Simulation summary

1. β-gallium sesquioxide, point defect O_i, lowest-energy configuration for each charge state: HSE06 (remark: it may have changed its form; not checked against measurements) strain-induced shift in formation energy under -2% in-plane biaxial strain on (001), q = -2, EF = E_VBM 142 meV, strain-induced shift in formation energy under +2% in-plane biaxial strain on (001), q = -2, EF = E_VBM -577 meV